Simulation summary

[r2SCAN+SOC] Ca2Hf7O16 (space group R-3), conduction electrons: Seebeck coefficient (1e+18 cm⁻³ doping, 600 K) = -763 μV K⁻¹, Seebeck coefficient (1e+19 cm⁻³ doping, 600 K) = -565 μV K⁻¹, Seebeck coefficient (1e+20 cm⁻³ doping, 600 K) = -366 μV K⁻¹, Seebeck coefficient (1e+21 cm⁻³ doping, 600 K) = -162 μV K⁻¹
[HSE06+SOC] Sr2Bi2O5 (space group Pnma), free holes: Seebeck coefficient (1e+18 cm⁻³ doping, 600 K) = 704 μV K⁻¹, Seebeck coefficient (1e+19 cm⁻³ doping, 600 K) = 505 μV K⁻¹, Seebeck coefficient (1e+20 cm⁻³ doping, 600 K) = 309 μV K⁻¹, Seebeck coefficient (1e+21 cm⁻³ doping, 600 K) = 135 μV K⁻¹
[HSE06+SOC] Ca3AsBr3 (space group Pm-3m), free holes: Seebeck coefficient (1e+18 cm⁻³ doping, 600 K) = 553 μV K⁻¹, Seebeck coefficient (1e+19 cm⁻³ doping, 600 K) = 356 μV K⁻¹, Seebeck coefficient (1e+20 cm⁻³ doping, 600 K) = 176 μV K⁻¹, Seebeck coefficient (1e+21 cm⁻³ doping, 600 K) = 74 μV K⁻¹
[HSE06+SOC] Ba3Ag2Te4 (space group C2/m), free holes: Seebeck coefficient (1e+18 cm⁻³ doping, 600 K) = 573 μV K⁻¹, Seebeck coefficient (1e+19 cm⁻³ doping, 600 K) = 378 μV K⁻¹, Seebeck coefficient (1e+20 cm⁻³ doping, 600 K) = 203 μV K⁻¹, Seebeck coefficient (1e+21 cm⁻³ doping, 600 K) = 69 μV K⁻¹